- bond scission of adsorbed HCOOH that gives COOH* and H* on iridium (100): harmonic transition-state theory on RPBE//rev-vdW-DF2 log10 of the forward rate constant in s⁻¹ (200 °C) 7.3, log10 of the forward rate constant in s⁻¹ (300 °C) 8.2, log10 of the forward rate constant in s⁻¹ (400 °C) 8.8, log10 of the backward rate constant in s⁻¹ (300 °C, per site at unit coverages) 1.2, log10 of the reaction probability per collision from the gas (300 °C) -6.8